Calculated properties

RPBE + transition-state theory with r2SCAN vibrations run on CuAl2 [I4/mcm], stoichiometric crystal (remark: the same calculation in r2SCAN missed its lab check on diffusion in compounds; a lower path may exist) finished: E_a of the formula-unit net-transport diffusivity (not tracer) at 300 °C, ⊥ c = 1.92 eV, lg(D_⊥c/(cm²/s)) for net, non-tracer transport of complete formula units, T = 100 °C = -25.8, lg(D_⊥c/(cm²/s)) for net, non-tracer transport of complete formula units, T = 300 °C = -16.7, lg(D_⊥c/(cm²/s)) for net, non-tracer transport of complete formula units, T = 400 °C = -14.2
PBEsol + transition-state theory with r2SCAN vibrations run on Hf2Si [I4/mcm, tetragonal], Si-rich by 0.2 at.% (remark: the same calculation in r2SCAN missed its lab check on diffusion in compounds; a lower path may exist) finished: E_a of the formula-unit net-transport diffusivity (not tracer) at 300 °C, ⊥ c = 4.97 eV, lg(D_⊥c/(cm²/s)) for net, non-tracer transport of complete formula units, T = 100 °C = -68.3, lg(D_⊥c/(cm²/s)) for net, non-tracer transport of complete formula units, T = 300 °C = -44.9, lg(D_⊥c/(cm²/s)) for net, non-tracer transport of complete formula units, T = 400 °C = -38.4
r2SCAN + transition-state theory with r2SCAN vibrations run on HfSi [Pnma, orthorhombic], Si-rich by 0.2 at.% (remark: this method missed its lab check on diffusion in compounds; a lower path may exist) finished: E_a of the formula-unit net-transport diffusivity (not tracer) at 300 °C, ∥ b = 3.95 eV, log10 of the mass-transport (not tracer) diffusion coefficient of whole formula units in cm²/s at 100 °C along the b axis = -57.0, log10 of the mass-transport (not tracer) diffusion coefficient of whole formula units in cm²/s at 300 °C along the b axis = -38.3, log10 of the mass-transport (not tracer) diffusion coefficient of whole formula units in cm²/s at 400 °C along the b axis = -33.2, Arrhenius prefactor for net mass transport of formula units along [010], non-tracer diffusivity = 0.0002 cm²/s, pressure-derived activation volume V_a of the formula-unit mass-transport diffusivity (non-tracer), along [010] = 1.19 atomic volumes
PBEsol + transition-state theory with r2SCAN vibrations run on ZrSi2 [Cmcm, orthorhombic], Si-rich by 0.2 at.% (remark: the same calculation in r2SCAN missed its lab check on diffusion in compounds; a lower path may exist) finished: activation energy for net-transport (non-tracer) diffusion of whole formula units along the a axis at 300 °C = 3.15 eV, common logarithm of the a-axis net-transport diffusivity (not the tracer value) of whole formula units in cm²/s at 100 °C = -48.3, common logarithm of the a-axis net-transport diffusivity (not the tracer value) of whole formula units in cm²/s at 300 °C = -33.4, common logarithm of the a-axis net-transport diffusivity (not the tracer value) of whole formula units in cm²/s at 400 °C = -29.3
PBEsol + transition-state theory with r2SCAN vibrations run on TiSi2 [Fddd, orthorhombic], 0.2 at.% excess Si, axis setting a < b < c (remark: the same calculation in r2SCAN missed its lab check on diffusion in compounds; leaves out a mechanism that could be faster; a lower path may exist) finished: activation energy for net-transport (non-tracer) diffusion of whole formula units along the c axis at 300 °C = 4.48 eV, log10 of the mass-transport (not tracer) diffusion coefficient of whole formula units in cm²/s at 100 °C along the c axis = -62.0, log10 of the mass-transport (not tracer) diffusion coefficient of whole formula units in cm²/s at 300 °C along the c axis = -40.9, log10 of the mass-transport (not tracer) diffusion coefficient of whole formula units in cm²/s at 400 °C along the c axis = -35.1
RPBE + transition-state theory with r2SCAN vibrations run on AlZr [Cmcm, orthorhombic], stoichiometric composition (remark: the same calculation in r2SCAN missed its lab check on diffusion in compounds; a lower path may exist) finished: activation energy for net-transport (non-tracer) diffusion of whole formula units along the c axis at 300 °C = 3.70 eV, log10 of the mass-transport (not tracer) diffusion coefficient of whole formula units in cm²/s at 100 °C along the c axis = -51.0, log10 of the mass-transport (not tracer) diffusion coefficient of whole formula units in cm²/s at 300 °C along the c axis = -33.6, log10 of the mass-transport (not tracer) diffusion coefficient of whole formula units in cm²/s at 400 °C along the c axis = -28.7
RPBE + transition-state theory with r2SCAN vibrations run on Ni2Si [Pnma], 0.2 at.% excess Ni (remark: the same calculation in r2SCAN missed its lab check on diffusion in compounds; a lower path may exist) finished: activation energy for net-transport (non-tracer) diffusion of whole formula units along the a axis at 300 °C = 2.24 eV, common logarithm of the a-axis net-transport diffusivity (not the tracer value) of whole formula units in cm²/s at 100 °C = -32.1, common logarithm of the a-axis net-transport diffusivity (not the tracer value) of whole formula units in cm²/s at 300 °C = -21.6, common logarithm of the a-axis net-transport diffusivity (not the tracer value) of whole formula units in cm²/s at 400 °C = -18.6
r2SCAN + transition-state theory with r2SCAN vibrations run on YSi [Cmcm, orthorhombic], Y-rich by 0.2 at.% (remark: this method missed its lab check on diffusion in compounds; a lower path may exist) finished: activation energy for net-transport (non-tracer) diffusion of whole formula units along the c axis at 300 °C = 2.48 eV, log10 of the mass-transport (not tracer) diffusion coefficient of whole formula units in cm²/s at 100 °C along the c axis = -36.6, log10 of the mass-transport (not tracer) diffusion coefficient of whole formula units in cm²/s at 300 °C along the c axis = -24.9, log10 of the mass-transport (not tracer) diffusion coefficient of whole formula units in cm²/s at 400 °C along the c axis = -21.6, frequency factor D_0 for net mass transport of complete formula units along [001], not tracer diffusion = 0.0009 cm²/s, activation volume of the effective mass-transport diffusion coefficient of complete formula units, non-tracer, ∥ c = 0.32 atomic volumes
PBEsol + transition-state theory with r2SCAN vibrations run on ScAl2 [Fd-3m, cubic], Sc-rich by 0.2 at.% (remark: the same calculation in r2SCAN missed its lab check on diffusion in compounds; a lower path may exist) finished: diffusion activation energy Q at 300 °C for net transport of entire formula units (not tracer diffusion) = 1.53 eV, log10[D_f.u. (cm² s⁻¹)] for net mass transport of complete formula units, not tracer diffusion, at 100 °C = -24.8, log10[D_f.u. (cm² s⁻¹)] for net mass transport of complete formula units, not tracer diffusion, at 300 °C = -17.6, log10[D_f.u. (cm² s⁻¹)] for net mass transport of complete formula units, not tracer diffusion, at 400 °C = -15.6
RPBE + transition-state theory with r2SCAN vibrations run on AlSc [Pm-3m, cubic], stoichiometric composition (remark: the same calculation in r2SCAN missed its lab check on diffusion in compounds; a lower path may exist) finished: diffusion activation energy Q at 300 °C for net transport of entire formula units (not tracer diffusion) = 2.55 eV, log10[D_f.u. (cm² s⁻¹)] for net mass transport of complete formula units, not tracer diffusion, at 100 °C = -33.6, log10[D_f.u. (cm² s⁻¹)] for net mass transport of complete formula units, not tracer diffusion, at 300 °C = -21.7, log10[D_f.u. (cm² s⁻¹)] for net mass transport of complete formula units, not tracer diffusion, at 400 °C = -18.3
r2SCAN + transition-state theory with r2SCAN vibrations run on AlCu [C2/m, monoclinic], 0.2 at% Al above stoichiometry, axes chosen so that β = 125° (remark: this method missed its lab check on diffusion in compounds; leaves out a mechanism that could be faster; a lower path may exist) finished: activation energy for net-transport (non-tracer) diffusion of whole formula units along the a axis at 300 °C = 1.89 eV, common logarithm of the a-axis net-transport diffusivity (not the tracer value) of whole formula units in cm²/s at 100 °C = -26.0, common logarithm of the a-axis net-transport diffusivity (not the tracer value) of whole formula units in cm²/s at 300 °C = -17.9, common logarithm of the a-axis net-transport diffusivity (not the tracer value) of whole formula units in cm²/s at 400 °C = -15.3, D_0,a(formula unit), net transport, not tracer = 0.06 cm²/s, activation volume ΔV* of the net-transport diffusion coefficient of complete formula units along a (not a tracer coefficient) = -0.03 atomic volumes
PBEsol + transition-state theory with r2SCAN vibrations run on LuSi [Cmcm, orthorhombic], stoichiometric composition (remark: the same calculation in r2SCAN missed its lab check on diffusion in compounds; a lower path may exist) finished: E_a of the formula-unit net-transport diffusivity (not tracer) at 300 °C, ∥ b = 5.19 eV, log10 of the mass-transport (not tracer) diffusion coefficient of whole formula units in cm²/s at 100 °C along the b axis = -69.3, log10 of the mass-transport (not tracer) diffusion coefficient of whole formula units in cm²/s at 300 °C along the b axis = -44.8, log10 of the mass-transport (not tracer) diffusion coefficient of whole formula units in cm²/s at 400 °C along the b axis = -38.0